{"formula": "triclinic GaBiAg2Se4", "sg": "P1", "case": "Cm order", "xc": "r²SCAN", "D(E) averaged from about 0.4 eV below to about 0.4 eV above EF [states/eV per atom]": 0.167, "total energy with respect to the C2/m-ordered phase [meV/atom]": 13.21}
{"formula": "cubic Mo4AlTa3Nb8", "sg": "Pm-3m", "xc": "PBEsol", "D(E) averaged from about 0.4 eV below to about 0.4 eV above EF [states/eV per atom]": 0.896}
{"formula": "monoclinic Y4Si5Ge3", "sg": "C2", "case": "on the lattice of Y4Sn3Si5", "xc": "r²SCAN", "D(E) averaged from about 0.4 eV below to about 0.4 eV above EF [states/eV per atom]": 0.403}
{"formula": "monoclinic PtMo3S7Te", "sg": "Pm", "case": "+1.2% uniaxial strain along [100]", "xc": "OFR2", "D(E) averaged from about 0.4 eV below to about 0.4 eV above EF [states/eV per atom]": 0.155}